Computed values

We ran r²SCAN+SOC on ZrNi₄Ag (F4̄3m) and found that its DOS within ~0.2 eV of E_F is 0.622 states/eV per atom.